Computed values

## orthorhombic HfTi₂Os₃Al₆ (Imm2, orthorhombic)
rev-vdW-DF2 results
calculated smallest direct gap: 0.149 eV